Simulation summary

- Sc2HfGa [P4/mmm]: r2SCAN average volume per atom 21.0 Å³ per atom
- Sr2LaIn3 [Cmmm]: r2SCAN average volume per atom 32.5 Å³ per atom
- C7H10N2O [No. 29]: r2SCAN+rVV10 average volume per atom 8.2 Å³ per atom
- Sr2Pt4InSn3 [No. 115]: r2SCAN average volume per atom 23.2 Å³ per atom
- La2Ir4CuSb3 [No. 115]: r2SCAN average volume per atom 20.7 Å³ per atom
- BaYB12 [No. 225]: r2SCAN average volume per atom 10.4 Å³ per atom
- Na2MnZr2S6 [No. 12]: r2SCAN average volume per atom 21.9 Å³ per atom
- Sc9Sn3N2 [No. 164]: r2SCAN average volume per atom 19.2 Å³ per atom
- Ba2Pu3O8 [No. 12]: r2SCAN average volume per atom 18.9 Å³ per atom
- FeIn2Cl8 [No. 12]: r2SCAN+U+rVV10 average volume per atom 29.1 Å³ per atom
- Ru-1212 (Sr2EuCu2RuO8) [No. 123]: r2SCAN+U average volume per atom 12.3 Å³ per atom
- Ba2RhAgGa [No. 129]: r2SCAN average volume per atom 32.4 Å³ per atom